{"compound": "BiInF₆", "space_group": "#148", "method": "r2SCAN shifted to the HSE06 gap with spin–orbit coupling", "long-wavelength refractive index": 1.60, "optical permittivity ε_opt": 2.55, "n(589 nm)": 1.62, "birefringence in the long-wavelength limit": 0.014, "optical anisotropy Δn (589 nm)": 0.015, "Abbe number": 34}
{"compound": "AgCuO₂", "space_group": "#98", "method": "r2SCAN shifted to the HSE06 gap", "long-wavelength refractive index": 3.79, "optical permittivity ε_opt": 14.3, "n(589 nm)": 3.77, "birefringence in the long-wavelength limit": 0.367, "optical anisotropy Δn (589 nm)": 0.909, "direct absorption onset at α = 1 μm⁻¹ [eV]": 1.73}
{"compound": "FeH₂P₂O₇ (iron(II) dihydrogen diphosphate)", "space_group": "#15", "method": "r2SCAN+U shifted to the HSE06 gap", "long-wavelength refractive index": 1.63, "optical permittivity ε_opt": 2.67, "n(589 nm)": 1.65, "birefringence in the long-wavelength limit": 0.079, "optical anisotropy Δn (589 nm)": 0.082, "Abbe number": 69}
{"compound": "C12H8AgF3N2O4S", "space_group": "P-1", "method": "r2SCAN+rVV10 shifted to the HSE06 gap", "long-wavelength refractive index": 1.72, "optical permittivity ε_opt": 2.98, "n(589 nm)": 1.77, "birefringence in the long-wavelength limit": 0.228, "optical anisotropy Δn (589 nm)": 0.259, "Abbe number": 23}
{"compound": "NaBrF₂", "space_group": "#194", "method": "r2SCAN shifted to the HSE06 gap", "long-wavelength refractive index": 1.59, "optical permittivity ε_opt": 2.54, "n(589 nm)": 1.62, "birefringence in the long-wavelength limit": 0.422, "optical anisotropy Δn (589 nm)": 0.456, "Abbe number": 37}
{"compound": "W2MoTe2Se4", "space_group": "P3m1", "method": "r2SCAN+rVV10 shifted to the HSE06 gap", "long-wavelength refractive index": 3.63, "optical permittivity ε_opt": 13.2, "n(589 nm)": 4.33, "birefringence in the long-wavelength limit": 0.780, "optical anisotropy Δn (589 nm)": 1.187, "direct absorption onset at α = 1 μm⁻¹ [eV]": 1.51}
{"compound": "SrNdAuTe₃", "space_group": "#63", "method": "r2SCAN+rVV10 shifted to the HSE06 gap", "long-wavelength refractive index": 3.04, "optical permittivity ε_opt": 9.22, "n(589 nm)": 3.56, "birefringence in the long-wavelength limit": 0.015, "optical anisotropy Δn (589 nm)": 0.077, "direct absorption onset at α = 1 μm⁻¹ [eV]": 1.51}
{"compound": "Be₂GeSiN₄", "space_group": "#82", "method": "r2SCAN shifted to the HSE06 gap", "long-wavelength refractive index": 2.10, "optical permittivity ε_opt": 4.41, "n(589 nm)": 2.13, "birefringence in the long-wavelength limit": 0.000, "optical anisotropy Δn (589 nm)": 0.000, "Abbe number": 48}